| formula | space group | system | method | workfunction [eV] |
|---|---|---|---|---|
| TaW2Mo2 | R-3m | (0001) surface, 9.1 Å film | r2SCAN | 4.07 |
| (11-20)-oriented TiNb<sub>3</sub>CN<sub>3</sub> surface | R3m | 7.7 Å thick film | HSE03 | 3.49 |
| B19 MoRh | Pmma | (100) surface, 13.1 Å film | HSE06 | 4.56 |
| (11-20)-oriented TiNb<sub>2</sub>Ru<sub>3</sub> surface | P-3m1 | 8.8 Å thick film | PBEsol | 4.53 |
| Sc5Si2Te2 | - | (001) film, about 11 Å thick (on the ordered crystal's own axes), with La for the outermost Sc | HISS | 2.25 |
| Y3Au2Zn | - | (110) film, about 13 Å thick, with Ag for the outermost Au | PBEsol | 3.43 |
| Ti2MoGe2Si4 | C222 | (001) surface, 13.1 Å film | HSE06 | 3.73 |
| V7Co | I4/mmm | (100) surface, 4.1 Å film | r2SCAN | 4.66 |
| La<sub>6</sub>In<sub>2</sub>Sb | - | (10-10)-cut slab, ≈8-Å-thick layer with the outermost In substituted by Al, indices in the ordered crystal's lattice basis | HSE06 | 3.05 |
| (110)-oriented MgSc<sub>2</sub>Ir surface | Fm-3m | 7.0 Å thick film | r2SCAN | 4.01 |
| (100)-oriented YSc<sub>2</sub>ZrSb<sub>2</sub> surface | I4mm | 6.2 Å thick film | LDA | 3.57 |
| (100)-oriented SnGe<sub>4</sub>C surface | I-4m2 | H-terminated 5.7 Å slab | PBEsol+D3(BJ) | 3.93 |
| UHg2 | P6/mmm | (10-10) surface, 13.2 Å film | PBEsol+SOC | 4.56 |
| (110)-oriented LaCoPdP<sub>2</sub> surface | P4/nmm | 4.1 Å thick film | LDA | 3.65 |
| (0001)-oriented Rh<sub>2</sub>In<sub>3</sub> surface | P-3m1 | 5.5 Å thick film | LDA | 4.70 |
| Sr<sub>4</sub>Mg<sub>3</sub> | - | (110)-cut slab, thickness ~9 Å, Al replacing the outermost Mg atoms | r2SCAN | 2.56 |